DFT results

PBEsol gives the Pt2Mo-type VNi2(001) surface in Immm (3.8 Å thick layer) a mean distance to the closest neighbouring atom of 2.502 Å, a separation of the film's two opposite outermost atomic planes of 2.533 Å and a smallest interatomic separation of 2.502 Å.